When Ag6MoBr12 (R-3, rhombohedral) is calculated with r2SCAN+rVV10, the saturation magnetization is 0.001 T and the spin polarization at EF is 61 %.
We ran r2SCAN meta-GGA on Fe6Ge2C (P4/mmm, tetragonal) and found that its saturation magnetization is 0.65 T and its spin polarization at EF is 18 %.
We ran r2SCAN meta-GGA on Fe3Pd6Pt (P2_1/m, monoclinic) and found that its saturation magnetization is 0.99 T and its spin polarization at EF is -50 %.
We ran r2SCAN+U on FeThF6 (I4/mmm, tetragonal) and found that its saturation magnetization is 0.29 T.
When TiVO4 (P2_1/c, monoclinic) is calculated with r2SCAN+U, the saturation magnetization is 0.18 T.
When VAu7 (Fm-3m, cubic) is calculated with r2SCAN meta-GGA, the saturation magnetization is 0.29 T and the spin polarization at EF is 24 %.
When Sr2YPtO6 (Fm-3m, cubic) is calculated with r2SCAN meta-GGA, the saturation magnetization is 0.083 T and the spin polarization at EF is -74 %.
When TlCeNiF6 (P-31c, trigonal) is calculated with r2SCAN+U, the saturation magnetization is 0.21 T.
We ran r2SCAN meta-GGA on LaMgCo (P-1, triclinic) and found that its saturation magnetization is 0.18 T and its spin polarization at EF is 6 %.
We ran r2SCAN meta-GGA on Fe25Si9 (P-3) and found that its saturation magnetization is 1.70 T and its spin polarization at EF is -52 %.
We ran r2SCAN meta-GGA on BiMg2HfO6 (R3, rhombohedral) and found that its saturation magnetization is 0.097 T.
When Rb3PuO4(OH)2·3H2O (C2/c) is calculated with r2SCAN+U, the saturation magnetization is 0.045 T.